Calculated properties

GGA-PBEsol gives a neutral interstitial B atom (B_i) in ordered W0.75Mo0.25Ru3 (space group Pmm2, orthorhombic) (simulation box of 32 atoms) an electronic density of states near the Fermi level (within about 0.4 eV) of 0.862 states/eV per atom.

r2SCAN meta-GGA gives ordered MnAs0.5Sb0.5(11-20) (space group P-6m2, hexagonal) (3.7 Å thick film) a work function Φ of 4.68 eV.

r2SCAN meta-GGA predicts that a neutral interstitial B atom (B_i) in Ta2NbMoCo8 (space group P3m1, trigonal) (simulation box of 36 atoms) (remark: doubtful: two programs disagree under PBEsol) has a net spin magnetic moment per cell of 40.21 Bohr magnetons.

r2SCAN meta-GGA gives Ca2AgGa5 (space group Cmcm, orthorhombic) a compression modulus of 59 GPa.

r2SCAN meta-GGA gives a neutral W-on-Rh antisite (site 2 of 2) in WMoRh2 (space group Pmm2) (32-atom cell) an electronic density of states near the Fermi level (within about 0.4 eV) of 0.778 states/eV per atom.

r2SCAN meta-GGA predicts that a neutral Sn vacancy defect (VSn) in MgTl2SnS4 (space group I-42m, tetragonal) (simulation box of 32 atoms) (remark: doubtful: the cell's symmetry or starting geometry may have kept it from a lower structure) has a calculated largest energy gap near the Fermi level of 1.201 eV and a calculated gap between the highest occupied and lowest unoccupied levels of 0.000 eV.

r2SCAN meta-GGA predicts that ordered Ta1.5Nb1.5Pt (space group R32, rhombohedral) has a formation enthalpy of -0.46 eV per atom.

r2SCAN meta-GGA predicts that Ir2Pt2Ni (space group C2/m, monoclinic) has a net magnetic moment μ of 0.19 Bohr magnetons per atom.

r2SCAN meta-GGA gives a (001) film of BaSnCuSe3 (about 9 Å thick (on the ordered crystal's own axes)) a work function Φ of 4.82 eV.

HSE06 hybrid DFT predicts that the (001) surface of SrYAgSe3 (space group P21/m) (8.9 Å film) has a CBM depth below vacuum of 3.29 eV.

DFT-LDA predicts that the (110) surface of Ta2MoFe (space group Fm-3m) (4.4 Å film) has an electronic density of states near the Fermi level (within about 0.2 eV) of 1.060 states/eV per atom.

r2SCAN meta-GGA gives ordered CaAs1.75P0.25 (space group Cm, monoclinic) a Debye temperature Θ_D from the average sound velocity of 318.4 K.

WC gives Zr2Si (space group I4/mcm, tetragonal) an electronic density of states near the Fermi level (within about 0.4 eV) of 0.603 states/eV per atom.

HSE06+D3 gives a 2D sheet of SnZrBr6 (space group C2/m, monoclinic) (2-layer stack) (remark: doubtful) an average electron effective mass of 0.68 m₀.

r2SCAN meta-GGA gives a Sn-for-Al substitution (SnAl) (site 1 of 4) in CuAl3 (space group R-3m, rhombohedral) (site fraction 1/24) an electronic density of states near the Fermi level (within about 0.4 eV) of 0.364 states/eV per atom.

GGA-PBEsol predicts that CoAgAl(100) (space group I4mm, tetragonal) (8.7 Å thick film) has a surface formation energy of 1.79 J/m².